A Zn atom (neighbours O at 1.90, 2.01, 2.08 and 2.20 Å; nearest metal Zn at 3.04 Å; 3.81 Å from the defect) at an O vacancy (charge +2; the missing O was bonded to 3 Ga; nearest metals Ga at 1.7 Å, Ga at 1.9 Å, Zn at 3.1 Å, Zn at 3.3 Å and Ga at 3.4 Å) in a-In–Ga–Zn–O with cation ratio In:Ga:Zn = 1:3:2 was studied in LAK ΔSCF on r2SCAN geometries (remark: not checked against measurements; a learned potential made the glass; includes a lasting rearrangement of the glass; without the cell's charged background, about 0.2 eV higher per unit of positive charge), where its core-electron binding energy shift ΔCEBE of Zn 2p from the Zn mean in the defect-free film equals 0.60 eV.
Within ωB97M-V without VV10//ωB97X-D3(BJ), gaseous BH2Et (name: ethylborane) is found to have an electric dipole moment of 0.66 D.
A surface Hf atom (bonded to 4 O and 2 F, and to O of the adsorbate; 3.4 Å below the adsorbate-free surface's top heavy atom) beside reacted MoO2Cl2 (split into ClMoO2 (on Hf and O) and Cl (on Hf)) on a-HfO₂ with F coverage of 6.7 nm⁻² (0.84 nm⁻² coverage) was studied in r2SCAN+rVV10 (remark: one small patch, and a learned potential made the glass; the surface is metastable, as it has a lower form; other products may be lower), where its shortest Hf–O bond equals 1.99 Å, its maximum bond distance r_max(Hf–O) equals 2.56 Å, its shortest Hf–F bond equals 2.08 Å, its maximum bond distance r_max(Hf–F) equals 2.14 Å and its Hf–O bond length to the adsorbate equals 2.26 Å.
Within scalar-relativistic ωB97M-V, an isolated pair of neutral Be and Sn atoms (lowest electronic state found, head-on collision, by centre-of-mass energy) (remark: not checked against measurements) is found to have a r_min at 1 eV of 1.807 Å, a r_min at 3 eV of 1.656 Å, a r_min at 10 eV of 1.396 Å, a r_min at 30 eV of 1.094 Å, a r_min at 100 eV of 0.805 Å and a r_min at 300 eV of 0.583 Å.
Within RPBE//rev-vdW-DF2, the reaction cyclo[C(CH2CH3)(SiH3)CHCHCHCH]* → (EtCp)* + SiH3* on Si-terminated NiSi2(111) is found to have a transition-state energy relative to the gas-phase reactant of 1.13 eV.
the homogeneous gas reaction SiHCl₃ + NH₂ → SiCl₃ + NH₃ (abstraction route) was studied in r2SCAN-D4//ωB97X-D3(BJ), where its ΔH_r(T = 298 K) equals -65.2 kJ mol⁻¹.
Within LAK + Landauer transport, F solute at the fcc Cu Σ3 (111)[11̄0] STGB (coherent twin) (occupying Cu lattice sites, 1.51 solutes per nm²) (remark: the same calculation in r2SCAN missed its lab check on pure metals' clean boundaries; the solute hardly binds there; the solute's site lies off the boundary plane; may not be converged) is found to have a solute-induced increase in specific grain boundary resistance of 0.161 fΩ m², an area-specific resistance of 0.187 fΩ m², a mean electron reflectance of 17.2 % and a Landauer conductance per unit area of 0.9226 ×10¹⁵ S/m².
Within DD-PBE0, interstitial O in amorphous Ga-Zn oxide (Ga:Zn = 2:1) (at a site where it rests at charge 0 as a peroxide ion, with O bonded to Ga at 1.89 Å, Zn at 2.10 Å, and O bonded to Ga at 1.95 Å, Zn at 2.16 Å, Zn at 2.22 Å) (remark: a learned potential made the glass; not checked against measurements, and a related check on crystals missed; a single hole may be bound too weakly; one site in one model; includes a lasting rearrangement of the glass) is found to have an effective correlation energy U_eff of -0.90 eV.
the attack of OH⁻ on Si(OH)₃-OHf(OH)₃ (a cluster representing hafnium silicate) that breaks the Si–O bond in water (microsolvated by 3 extra waters, 1 mol/L etchant, associative route, not the most favorable path found) was studied in r2SCAN-D4/SMD//B3LYP-D4 (remark: this method missed its lab check; the metal has fewer neighbors than in many solids, so may react far more easily than its film; the metal may hold too few waters; forms with a further bridge, which can be much lower, were left out), where its effective activation Gibbs energy at 25 °C (maximum rise above the lowest preceding minimum, reactants included) equals 76.5 kJ mol⁻¹.
Within rev-vdW-DF2//r2SCAN+rVV10, an inhibitor layer of octylphosphonic acid (bound by OctPO3H2 → PC8H18O3* + ½ H2) on clean Mo(110) surface (1.54 nm² periodic slab model) (remark: r2SCAN+rVV10 missed its lab check on layers' densities and losses) is found to have a differential adsorption reaction energy per molecule, 3.9 → 4.6 molecules/nm² (negative = exothermic) of -3.20 eV, a differential adsorption reaction energy per molecule, 4.6 → 5.2 molecules/nm² (negative = exothermic) of -1.94 eV and a differential adsorption reaction energy per molecule, 5.2 → 5.9 molecules/nm² (negative = exothermic) of -1.36 eV.
A vacancy of O in rutile SnO2 (space group P42/mnm) (in its lowest form at each charge) was studied in HSE (remark: the supercell may bias an open shell's anisotropy; not checked against measurements), where its lowest principal elastic dipole moment at charge +1 and E_F = E_v (positive sign: defect expands the lattice) equals -1.0 eV, its median eigenvalue of P_ij for q = +1 and E_F = E_v (positive = lattice expansion) equals 3.7 eV and its maximum principal elastic dipole, charge +1, E_F − E_VBM = 0 (positive for expansion) equals 5.0 eV.
Within HISS + transition-state theory with r2SCAN prefactors, H interstitial in amorphous In-Zn-O (In:Zn = 1:3) (independent structural model 3 with 153 atoms) (remark: a learned potential made the glass; the activation energy is too high, to judge by measurements) is found to have an effective activation energy of defect diffusion, charge state +1, 100 to 400 °C of 1.54 eV and a log10 D_0 (cm²/s), q = +1, 100–400 °C of -1.0.
An In atom (bonded to 6 O; 3.99 Å from the defect) at an O vacancy holding one H (charge +1; as H on metal; the missing O was bonded to 4 In; nearest metals In at 2.0 Å, In at 2.5 Å, In at 2.6 Å, In at 3.0 Å and In at 3.7 Å) in amorphous In2O3 was studied in r²SCAN (remark: not checked against measurements; a learned potential made the glass; without the cell's charged background, about 0.2 eV higher per unit of positive charge; with the core hole its sign may differ), where its In 1s BE shift (initial state only) vs. mean In BE of the defect-free film equals 0.05 eV and its In 1s binding energy shift in the initial-state approximation, relative to the same atom without the defect equals 0.03 eV.
wurtzite ZnO doped with 8.33% Mg on the cation sites (zero external stress, random alloy modelled by one Zn₄₄Mg₄O₄₈ SQS, no domain walls) was studied in HSE (remark: not checked against measurements), where its second-order elastic constant C11 equals 212 GPa, its second-order elastic constant C12 equals 119 GPa, its second-order elastic constant C13 equals 104 GPa, its second-order elastic constant C33 equals 214 GPa and its second-order elastic constant C44 equals 44 GPa.
A Mg dopant on a Ti site in anatase titanium dioxide (space group I4₁/amd) (charge -1, spin 1/2, about C2v symmetry, nucleus: Mg with 6 O at 2.01 to 2.18 Å, part of the defect, 2.18 Å from the atom with the most spin) was studied in r2SCAN on HSE06 geometries (remark: this charge is never the stable one), where its ²⁵Mg nuclear quadrupole coupling constant equals 4.88 MHz and its spin-up minus spin-down electron count in the atom's Voronoi cell equals -0.002 electrons.
the gas-phase transition structure for abstraction by H from MoCl₅, forming MoCl₄ and HCl (triplet pathway) was studied in ωB97X-D3(BJ), where its Mo-Cl distance (breaking bond) equals 2.29 Å, its Mayer bond order of the scissile molybdenum–chlorine bond equals 1.08, its incipient H–Cl bond distance equals 2.38 Å and its Mayer bond order of the forming H-Cl bond equals 0.05.